Calculated properties

Compound; Symmetry; Case; Method; Remark; Result; expt.
vanadium(IV) telluride; P6_3mc, No. 186; under 2 GPa pressure; rev-vdW-DF2; -; "density of states within about 0.2 eV of the Fermi level 0.720 states/eV per atom; spin polarisation near the Fermi level -1.55 %; orbital moment of the most magnetic element -0.010 μB"; -
Nb5Te4; I4/m, No. 87; -; BEEF-vdW; -; density of states within about 0.2 eV of the Fermi level 0.626 states/eV per atom; -
BiLaS; P4/nmm, No. 129; -1.6% (001) biaxial strain; v2-sregTM; doubtful: the k-mesh, or the interpolation on it, may be too coarse; density of states within about 0.2 eV of the Fermi level 0.098 states/eV per atom; -
ZnCuRuMg; Pmmm, No. 47; -; PBEsol; -; "density of states within about 0.2 eV of the Fermi level 0.437 states/eV per atom; mean Fermi velocity 4.246 10⁵ m/s"; -
GaRh4Mg3; P4/mmm, No. 123; -; rMS-RPBEl; doubtful; density of states within about 0.2 eV of the Fermi level 0.410 states/eV per atom; -
Pt2TiS2Se4; P3m1, No. 156; -; GFN1-xTB (tight binding); doubtful: it relaxed to a cell whose proportions differ from the given one's by over 8%; density of states within about 0.2 eV of the Fermi level 1.112 states/eV per atom; -
B2 FeRh; -; -; WC; -; "density of states within about 0.2 eV of the Fermi level 1.081 states/eV per atom; mean Fermi velocity 2.968 10⁵ m/s; spin polarisation near the Fermi level -79.28 %; largest spin moment on one atom 3.188 μB"; ordered moment 3.1 μB (ordered, for Fe, ferromagnetic phase, approximate)
Ga2InBAs4; R3m, No. 160; -; r2SCAN; -; density of states within about 0.2 eV of the Fermi level 0.031 states/eV per atom; -
BaAg2; P6/mmm; -; SG4; -; "density of states within about 0.2 eV of the Fermi level 0.406 states/eV per atom; mean Fermi velocity 5.721 10⁵ m/s; shear modulus (Hill average) 16.68 GPa; Young's modulus (Hill average) 43.50 GPa; elastic constant C11 73.91 GPa; elastic constant C12 41.13 GPa"; -
Cu3FeZr4; Pmmm, No. 47; -; PBEsol; -; "density of states within about 0.2 eV of the Fermi level 1.003 states/eV per atom; largest spin moment on one atom 0.364 μB"; -
Zr3Mg5; I4/mmm, No. 139; -1.5% (001) biaxial strain; PBEsol; -; "density of states within about 0.2 eV of the Fermi level 0.952 states/eV per atom; energy relative to the unstrained cell 2.234 meV/atom; mean in-plane stress, positive in tension -1.118 GPa"; -
Ag3RbBr6; Cmmm, No. 65; constrained to the RbAg3Cl6 lattice; PBEsol; -; density of states within about 0.2 eV of the Fermi level 0.299 states/eV per atom; -
Ti2AlN; P63/mmc; +1.6% uniaxial strain along [0001], other dimensions held; LDA; -; density of states within about 0.2 eV of the Fermi level 0.470 states/eV per atom; -
ZnMo2C; R-3m, No. 166; constrained to the Cr2ZnC lattice; HSE06; -; "density of states within about 0.2 eV of the Fermi level 0.458 states/eV per atom; mean Fermi velocity 5.374 10⁵ m/s"; -
HgEu2SeTe2; I4/mmm, No. 139; -; optB88-vdW+U; -; "density of states within about 0.2 eV of the Fermi level 0.444 states/eV per atom; spin polarisation near the Fermi level 56.11 %; largest spin moment on one atom 6.680 μB"; -
GaPd2Ba; Pmmn, No. 59; -; HSE06; -; density of states within about 0.2 eV of the Fermi level 0.315 states/eV per atom; -